With r²SCAN, we obtain for Rb₄Ge₄Si₃O₁₆ (space group R3m, No. 160) a net magnetic moment μ of 0.0 μB/atom.
Calculations on LiVO2F (space group Cc) with r²SCAN+rVV10 yield a net magnetic moment μ of 0.2 μB/atom.